First-principles data

Q: What does PET-MAD-S 1.6+D3(BJ) (machine-learned potential) give for monoclinic ordered WSe1.25Te0.75 in Cm (+5.4% [100]/[010] shear strain)?
A: The strain energy is 2.186 meV/atom and the shearing stress (τ) is 0.523 GPa.

Task: estimate the DFT-PBEsol result for orthorhombic Pt3Se8Ta2 in Pbam ((001) biaxial strain, ε = -1%).
Answer: strain energy 1.086 meV/atom and ⟨σ∥⟩ (tension positive) -0.617 GPa

Q: What does rigid-ion Morse (force field) give for orthorhombic ordered Sn0.5Si0.5O2 in Cmmm ((100) biaxial strain, ε = -3%)?
A: The strain energy is 25.43 meV/atom and the ⟨σ∥⟩ (tension positive) is -14.06 GPa.

Q: What does PET-MAD-S 1.6 (machine-learned potential) give for orthorhombic ordered Sn0.75Ge0.25O2 in Cmmm (-1% axial strain in the [001] direction)?
A: The strain energy is 1.321 meV/atom and the uniaxial normal stress (compression negative) is -3.650 GPa.

Task: estimate the rVV10 result for rhombohedral GeSb2SeTe3 in R3m ((0001) biaxial strain, ε = -1%).
Answer: strain energy 1.398 meV/atom and ⟨σ∥⟩ (tension positive) -0.712 GPa

Task: estimate the PET-OMat-S (machine-learned potential) result for orthorhombic Ge2N2O in Cmc21 ((001) biaxial strain, ε = +0.8%).
Answer: strain energy 1.387 meV/atom and ⟨σ∥⟩ (tension positive) 2.039 GPa

Q: What does DFT-PBEsol give for rhombohedral ordered SnS1.75Te0.25 in R3m ((0001) biaxial strain, ε = -1%)?
A: The strain energy is 1.506 meV/atom and the ⟨σ∥⟩ (tension positive) is -0.833 GPa.

Q: What does SevenNet-l3i5 (machine-learned potential) give for monoclinic ordered W0.5Mo1.5N in C2/m ((010) biaxial strain, ε = -1%)?
A: The strain energy is 3.107 meV/atom and the ⟨σ∥⟩ (tension positive) is -4.196 GPa.

Q: What does PET-MAD-S 1.6 (machine-learned potential) give for LiNbO3-type zinc metagermanate in R3c ((0001) biaxial strain, ε = -1%)?
A: The strain energy is 3.026 meV/atom and the ⟨σ∥⟩ (tension positive) is -5.189 GPa.

Q: What does MACE-MPA-0+D3(BJ) (machine-learned potential) give for Sr2HfTiO6 in I4/m (+1.5% biaxial strain in the (001) plane)?
A: The strain energy is 5.383 meV/atom and the ⟨σ∥⟩ (tension positive) is 4.359 GPa.

Q: What does PET-OMat-S (machine-learned potential) give for rhombohedral As3Ga2In5P4 in R3m ((11-20) biaxial strain, ε = +2%)?
A: The strain energy is 7.548 meV/atom and the ⟨σ∥⟩ (tension positive) is 2.235 GPa.

Task: estimate the PET-OMAD-S (machine-learned potential) result for orthorhombic Ge2HfSi2Ti in F222 ((001) biaxial strain, ε = -1.2%).
Answer: strain energy 3.780 meV/atom and ⟨σ∥⟩ (tension positive) -3.277 GPa

Task: estimate the MACE-MPA-0 (machine-learned potential) result for tetragonal FeN2V in P-4m2 (-3% axial strain in the [100] direction).
Answer: strain energy 3.904 meV/atom and uniaxial normal stress (compression negative) -4.255 GPa

Task: estimate the EAM (force field) result for B2 W0.5Mo0.5 ((001) biaxial strain, ε = -0.75%).
Answer: strain energy 2.994 meV/atom and ⟨σ∥⟩ (tension positive) -4.031 GPa

Task: estimate the PET-OMat-S (machine-learned potential) result for IrCo in P63/mmc (+3.6% biaxial strain in the (0001) plane, other dimensions held) (remark: not the ground state).
Answer: strain energy 55.72 meV/atom and ⟨σ∥⟩ (tension positive) 17.82 GPa

Task: estimate the PET-MAD-S 1.6 (machine-learned potential) result for rhombohedral ordered Ga0.2Al0.8As in R3m ((0001) biaxial strain, ε = +2.4%).
Answer: strain energy 12.37 meV/atom and ⟨σ∥⟩ (tension positive) 3.458 GPa

Q: What does GFN1-xTB (tight binding) give for hexagonal MoS2Se2W in P-6m2 ((0001) biaxial strain, ε = +1%)?
A: The strain energy is 2.159 meV/atom and the ⟨σ∥⟩ (tension positive) is 1.870 GPa.

Q: What does DFT-PBE give for Ba2AlTaO6 in P4/mmm (+3.6% shear strain between [100] and [001])?
A: The strain energy is 6.300 meV/atom and the shearing stress (τ) is 4.263 GPa.

Task: estimate the SevenNet-l3i5 (machine-learned potential) result for Y2Sc2GaN5 in R3m (-1% biaxial strain in the (0001) plane).
Answer: strain energy 2.999 meV/atom and ⟨σ∥⟩ (tension positive) -3.878 GPa

Task: estimate the DFT-PBEsol result for monoclinic GeSi2 in C2/m ((001) biaxial strain, ε = -3%) (remark: doubtful).
Answer: strain energy 25.96 meV/atom

Task: estimate the SevenNet-l3i5 (machine-learned potential) result for tetragonal GeIScSe2 in I-4m2 ((001) biaxial strain, ε∥ = -2.4%, ε⊥ = 0).
Answer: strain energy 8.552 meV/atom and ⟨σ∥⟩ (tension positive) -1.896 GPa

Q: What does PET-OMat-S+D3(BJ) (machine-learned potential) give for 1T-SnSe2 in P-3m1 (+2% biaxial strain in the (0001) plane)?
A: The strain energy is 3.616 meV/atom and the ⟨σ∥⟩ (tension positive) is 1.337 GPa.

Task: estimate the PET-OMat-S (machine-learned potential) result for orthorhombic Fe2Ni5Pt in Pmmm ((100) biaxial strain, ε = -3.6%).
Answer: strain energy 26.21 meV/atom and ⟨σ∥⟩ (tension positive) -10.12 GPa

Task: estimate the DFT-PBEsol result for trigonal HfN6Nb2Zr3 in P3m1 ((0001) biaxial strain, ε = +0.5%) (remark: doubtful).
Answer: strain energy 0.822 meV/atom